- a-InGaZnO₄ obtained at a quenching rate of 3 K ps⁻¹, In atom (with a share of the trapped electrons; neighbours O at 2.06, 2.20, 2.27 and 2.54 Å; nearest metal In at 2.88 Å; 1.86 Å from the defect) at an O vacancy (charge 0; the missing O was bonded to 3 In; nearest metals In at 1.9 Å, In at 2.0 Å, In at 2.1 Å, Zn at 2.9 Å and Ga at 3.4 Å): r2SCAN meta-GGA (remark: such values missed their lab check, which had only other elements; a learned potential made the glass; the sign means little, as η is near 1) ¹¹⁵In C_Q 302 MHz, quadrupolar asymmetry 0.91
- NH₂* on W(110), 1.14 nm² cell: rev-vdW-DF2 E_f per adsorbate at 0.9 nm⁻² (average, referenced to NH₃(g) and H₂(g)) -1.36 eV, E_f per adsorbate at 3.5 nm⁻² (average, referenced to NH₃(g) and H₂(g)) -1.36 eV, E_f per adsorbate at 5.3 nm⁻² (average, referenced to NH₃(g) and H₂(g)) -1.34 eV, E_f per adsorbate at 7.0 nm⁻² (average, referenced to NH₃(g) and H₂(g)) -1.33 eV, E_f per adsorbate at 7.9 nm⁻² (average, referenced to NH₃(g) and H₂(g)) -1.22 eV, E_f per adsorbate at 8.8 nm⁻² (average, referenced to NH₃(g) and H₂(g)) -1.12 eV
- HfO₂(1̄11) (monoclinic, clean surface), ordered monolayer of the thiol C11H24OS (R-SH → RS* + H*, R = 11-hydroxyundecyl, H* on a surface anion), 2.29 molecules per nm², 1 per cell: r2SCAN+rVV10 on rev-vdW-DF2 geometries (remark: this kind of calculation missed its lab check; such changes were mostly too negative) surface-dipole contribution to the work function change on coating (vacuum-level step, no band bending) -1.37 eV
- aqueous [IrCl(OH)(H₂O)₄]⁺ ion, octahedral, singlet: B3LYP-D4/C-PCM with no outer waters distance from the most positive H to its bonded O atom 0.974 Å, zero-point energy 308.7 kJ/mol, coordination number of Ir 6
- gas-phase dissociation ZrCp(NMe2) → Zr(NMe2) + Cp: B2GP-PLYP-D3(BJ)//ωB97X-D3(BJ) (remark: not checked against measurements; a ground state's spin is unsure) ΔE_diss(0 K) 4.57 eV
- α-cristobalite SiO2(101) with 4.9 F per nm², etch step (*O)3SiF + CH3F(g) → (*O)2SiF2 + *OCH3 (CH3F breaking the Si-O back bond), 1.63 nm² cell: HSE06-D3(BJ)//r2SCAN+rVV10 with a CCSD(T) cluster correction (remark: r2SCAN+rVV10 missed its lab check on barriers) reaction barrier measured from the adsorbed initial state 2.98 eV, E_TS (relative to separated reactants) 2.75 eV, reverse barrier 2.54 eV, overall forward barrier (maximum energy rise between any two states in reaction order) 2.98 eV
- rutile stannic oxide, V_Sn, charge -3, spin 1/2, about C1 symmetry, nucleus: O with 3 Sn at 2.07 to 2.08 Å, 2.61 Å from the atom with the most spin: HSE06 hybrid DFT smallest-magnitude principal value of the ¹⁷O hyperfine tensor -0.96 MHz, principal component of A(¹⁷O) with the second-largest magnitude -1.69 MHz, largest-magnitude principal value of the ¹⁷O hyperfine tensor -37.7 MHz, A_iso^core(¹⁷O) 9.87 MHz
- (CH₃)₃CNH₂(ads) → CH₃C(CH₃)CH₃(ads) + NH₂(ads) on ε-TaN(101̄1) (N termination): harmonic transition-state theory on RPBE//rev-vdW-DF2 (remark: further bonds break past the saddle) decadic logarithm of the forward rate coefficient in s⁻¹ at 200 °C 2.4, decadic logarithm of the forward rate coefficient in s⁻¹ at 300 °C 4.4, decadic logarithm of the forward rate coefficient in s⁻¹ at 400 °C 5.8, log₁₀(k_−1/s⁻¹), reverse step, per site with θ = 1 for each reacting adsorbate, T = 300 °C -0.9, log₁₀ of the surface reaction probability per collision from the gas phase at 300 °C -4.4
- zinc on the Al sublattice at the Σ3 (112)[11̄0] symmetric tilt grain boundary in RuAl with the CsCl structure, 4.59 solute atoms per nm²: LAK + Landauer transport (remark: the same calculation in r2SCAN missed its lab check on pure metals' clean boundaries; may not be converged) solute-induced increase in specific grain boundary resistance 0.126 fΩ m², specific resistance 0.823 fΩ m², ⟨R⟩, average electron reflection probability 52.9 %, Landauer conductance per unit area 0.6432 ×10¹⁵ S/m²
- reaction Al(Cp)* → Al* + (Cp)* on Al/Sc-terminated Al3Sc(111): RPBE//rev-vdW-DF2 activation barrier relative to the adsorbed reactant 0.74 eV, E_TS relative to the gas-phase reactant -0.50 eV
- splitting of MoO(OH)Br₂* into co-products MoOBr₂* and OH* on the (110) face of molybdenum: RPBE//rev-vdW-DF2 (remark: this method puts whole depositions too far uphill) reaction energy for separately adsorbed reactants and products -0.07 eV
- Zr vacancy on the Al/Zr-terminated (110) surface of L1_2 Zr₃Al, ideal cut, lowest-energy termination: RPBE (remark: the same calculation in r2SCAN missed its lab check on pure metals' adatoms; its lowest form is Al vacancy plus Al on Zr's site; this ideal face wouldn't be stable in equilibrium) hopping barrier along [001] 1.55 eV, Q_∥ (E_f + E_m) for diffusion parallel to [001], stoichiometric crystal at 300 °C 1.81 eV, barrier height for diffusion in the [001] direction (lowest metastable state on the path taken as zero) 1.27 eV, migration energy barrier transverse to [001] 2.07 eV, E_a of diffusion ⊥ [001], formation energy included, stoichiometric crystal at 300 °C 2.33 eV, migration energy barrier E_m across [001] with respect to the path's lowest metastable configuration 1.79 eV